First-principles data

melt-quenched amorphous InGaZnO4 (quench rate 270 K/ps), O atom (bonded to 2 In and 2 Zn; 2.82 Å from the defect) at an O vacancy (charge +2; the missing O was bonded to 2 In and 1 Zn; nearest metals Zn at 2.0 Å, In at 2.0 Å, In at 2.6 Å, Ga at 3.1 Å and Ga at 3.2 Å) by LAK on r²SCAN geometries (remark: such values missed their lab check; a learned potential made the glass) -> ¹⁷O NMR quadrupolar coupling parameter C_Q 3.28 MHz